Simulation summary

Calculations on low-temperature germanium(IV) sulfide (Fdd2) with RPBE (remark: it relaxed far from the starting structure) yield an E_f of -0.32 eV per atom. Measurements on GeS2 (phase not stated) find a formation enthalpy of -125.4 kJ/mol (298 K).